First-principles data

amorphous In-Ga oxide (In:Ga = 1:2), In atom (bonded to 6 O; 3.35 Å from the defect) at interstitial H (charge -1; as H on metal; nearest metals Ga at 1.7 Å, Ga at 1.9 Å, In at 3.3 Å, Ga at 3.4 Å and Ga at 3.4 Å) by DFT-r2SCAN (remark: not checked against measurements; a learned potential made the glass; usually not the lowest form at this charge; without the cell's charged background, about 0.2 eV higher per unit of positive charge; with the core hole its sign may differ) => initial-state In 1s binding-energy shift (relative to its element's mean in the defect-free film) 0.27 eV, initial-state In 1s binding-energy shift (relative to the same atom without the defect) -0.30 eV
amorphous mixed oxide of indium, gallium and zinc in the atomic proportions 3:1:1, Ga atom (with a share of the trapped electrons; neighbours O at 1.93, 1.94 and 2.00 Å; nearest metal In at 2.66 Å; 2.24 Å from the defect) at an O vacancy holding one H (charge -1; as H on metal; the missing O was bonded to 2 In and 1 Ga; nearest metals In at 2.0 Å, Ga at 2.2 Å, In at 2.3 Å, In at 3.4 Å and Ga at 3.6 Å) by DFT-r2SCAN (remark: such values missed their lab check; a learned potential made the glass; metals trap two of the electrons, and in HSE06 such forms are almost never as stable as charge +1) => quadrupole coupling C_Q of ⁷¹Ga 15.4 MHz, field-gradient asymmetry η 0.28
InGaZnO4 in a low-density amorphous state at 5.53 g/cm³, O atom (neighbours In at 2.10 Å (which has 5 O), In at 2.17 Å (5 O), In at 2.26 Å (6 O), In at 2.35 Å (6 O); 2.31 Å from the defect) at an O vacancy (charge +2; the missing O was bonded to 2 In and 2 Ga; nearest metals In at 2.3 Å, Ga at 2.5 Å, In at 2.6 Å, Ga at 3.0 Å and Ga at 3.3 Å) by r2SCAN with half a core hole (remark: such values missed their lab check; a learned potential made the glass) => shift of the onset of the O K-edge absorption (relative to the same atom without the defect) -0.39 eV, shift of the centroid of the O K-edge absorption (relative to the same atom without the defect) -0.54 eV
OH-terminated α-cristobalite SiO2(101) with 4.9 single Si-OH groups per nm², band of the C-H stretch of CH bonded to two C and Hf (10 modes per cell) at the reacting site before the step O-Hf(C5H5)2Cl* + H2O → O-Hf(C5H5)2(OH)* + HCl (earlier: HfCp2Cl2 binds at O-H and loses Cl as HCl), 1.6 nm² cell by DFT-PBEsol => mean length of the stretching bonds 1.091 Å
amorphous mixed oxide of indium, gallium and zinc in the atomic proportions 10:1:1, In atom (bonded to 5 O; 3.45 Å from the defect) at interstitial H (charge -1; as a hydroxyl; nearest metals In at 2.6 Å, In at 2.6 Å, In at 2.7 Å, In at 2.8 Å and In at 3.1 Å) by DFT-r2SCAN (remark: not checked against measurements; a learned potential made the glass; it may ionize in a larger cell; metals trap two of the electrons, and in HSE06 such forms are almost never as stable as charge +1; without the cell's charged background, about 0.2 eV higher per unit of positive charge; with the core hole its sign may differ) => initial-state In 1s binding-energy shift (relative to its element's mean in the defect-free film) 0.40 eV, initial-state In 1s binding-energy shift (relative to the same atom without the defect) 0.16 eV
unsupported (100) nanosheet comprising 6 cationic layers of antipolar Pbca-HfO2, indexed on a 10.0 × 5.2 × 5.0 Å cell, with 2 H2O taken up on each face per 26 Å² cell by r2SCAN+rVV10 (remark: not checked against measurements; the bare film is only metastable; sensitive to the arrangement of H) => change in ionisation energy from the bare film (from the bulk band edge, mean of both faces) -0.60 eV
bare Mo(110), reaction B2H6 → H* + B2H5* (dissociative adsorption), 1.12 nm² cell by r2SCAN+rVV10 (remark: not checked against measurements) => adsorption energy before reaction (negative if bound) -1.25 eV, reaction energy (from the separated reactants to the product) -2.07 eV
Ru(0001), with a quarter layer of O in hcp hollows (2×2), recoil ejection of Ru from the surface, kick along the outward normal to the Ru atom, which has 9 Ru-Ru bonds to the surface and lies 1.23 Å below the highest atom, 1.01 nm² cell at 0 K, one trajectory after a recoil of 8.108 eV by r2SCAN molecular dynamics => magnetic moment within the Ru's atomic spheres (at 142.87 fs) 3.27 μB, magnetic moment within the Ru's atomic spheres (at 181.87 fs) 3.35 μB
nitrogen substituting for oxygen together with added hydrogen near the amorphous Al2O3/amorphous InGaZn4O7 interface, 0.3 Å into the amorphous Al2O3 from interface 1 by DFT-HSE06 (remark: one site in one model) => net spin moment (charge state +5) 1 μB, largest Hirshfeld spin of one atom, on N (charge state +5) 0.54 μB
rutile-structured TiO2 with Ti-site co-substitution of 1 Er and 1 Ta per 16-f.u. supercell, lowest arrangement found, stress-free, space group Cm, the ideal rutile cell's axes a ≤ b by DFT-PBEsol (remark: the same calculation in r2SCAN+rVV10 missed its lab check; the rutile cell can't hold a distortion that may lower it; functionals disagree on how polar it is; undoped rutile TiO2 comes out much too soft) => soft-mode frequency along a 39 cm-1, soft-mode frequency along b 39 cm-1, soft-mode frequency along c 70 cm-1, soft-mode share of the ionic permittivity along a 0.22, soft-mode share of the ionic permittivity along b 0.22, soft-mode share of the ionic permittivity along c 0.22
zinc-blende gallium phosphide, Hg_{Ga} defect, charge 0, spin 1/2, about Cs symmetry, nucleus: P with 3 Ga at 2.33 to 2.34 Å and 1 Hg at 2.54 Å, with the most spin by DD-PBE0 on HSE06 geometries (remark: probably depends on the cell's size; sensitive to the k-mesh; the isotropic part lacks core polarization) => isotropic ³¹P hyperfine coupling a 47.4 MHz, axial ³¹P hyperfine coupling b (A∥ = a + 2b) 61.4 MHz
bare α-Al2O3(1-102) slab, etch step *AlF2 + HF(g) → *AlF2-F + H (on 1 O), where F is shared with Al (HF splitting its H-F bond; once the site has reacted with 2 HF), 1.22 nm² cell by r2SCAN+rVV10 (remark: not checked against measurements; a barrierless path may exist; a higher saddle may lie on the way; the saddle covers only a later part of the step) => activation barrier (from the start of the path) 0.00 eV, transition-state energy (relative to the separated reactants) -1.95 eV, overall barrier (largest rise from any state to a later one) 0.00 eV
H-covered Si(001)-2×1, reaction GeH3SiH3(g) + H* → SiH3* + GeH4(g) (exchange with a surface group; the molecule's Si atom gives one of its own H atoms to the leaving group, and takes the surface's) at a surface Ge atom next to Si, 2.36 nm² cell by r2SCAN+rVV10 => change in the cell's outward dipole (at the transition state, from the surface before the step) 0.06 e Å, Hirshfeld charge of the reacting Si atom (at the transition state) 0.08 e, change in the cell's outward dipole (after the step, with any gaseous product gone, from the surface before the step) 0.02 e Å
shorted metal-ferroelectric-metal structure of Pca2_1 Hf0.5Zr0.5O2(001) with Ta-terminated TaN(111) as top and bottom electrodes, 8 cation planes thick, ordered alloy, rock-salt TaN strained to fit the film, abrupt single-domain model, polarization counted from cubic fluorite, with 1/2 F added for each outermost cation at its top interface, at the top electrode by PBEsol on r2SCAN+rVV10 geometries (remark: the same calculation in r2SCAN+rVV10 missed its lab check; an electrode reconstructed; includes any change in the interface's bonding) => change in the electron barrier on polarization switching (pointing away from the electrode minus toward it) 0.41 eV
bare Ge(100), with buckled dimers (p(2×2)), N atom (in C4H12NSi; bonded to 2 C and Si) of the adsorbed product of the step SiH2(NEt2)2 → SiH2(NEt2)* + NEt2*, coverage 0.78 per nm² by HSE06 ΔSCF on r2SCAN+rVV10 geometries (remark: not checked against measurements; the product may have lower forms) => core-level N 1s binding-energy shift (relative to N bonded to 2 C and Si in gaseous SiH2(NEt2)2) -0.81 eV
Ta3N5 (Cmcm), vanadium (V, which isn't a vacancy) on Ta's site, on the 8f site with 6 N neighbours at a mean 2.09 Å, with the pure elements as reservoirs by DFT-HSE06 (remark: a hybrid suits this metal reservoir poorly; not checked against measurements) => formation energy with Fermi level in mid gap 1.71 eV, most stable charge with Fermi level in mid gap 0.00 e, formation energy with Fermi level at valence band top (charge +4) -1.25 eV, formation energy with Fermi level at valence band top (charge 0) 1.71 eV, formation energy with Fermi level at valence band top (charge -1) 3.12 eV, formation energy with Fermi level at valence band top (charge -2) 4.83 eV